DFT results

At the r2SCAN+rVV10 level, a surface Al atom (bonded to H and 3 O; 0.5 Å above the adsorbate-free surface's top heavy atom) beside the adsorbed product of the step SiH3* → SiH2* + H* (earlier: SiH3(NiPr2) dissociates at its bond to NiPr2) on bare (0001) surface of α-Al2O3 (coverage 0.73 × 10¹⁴ cm⁻²) (remark: the product may have lower forms) shows a bond distance R(Al–H) of 1.58 Å, a shortest Al–O bond of 1.75 Å and a largest bonded Al–O distance of 1.85 Å.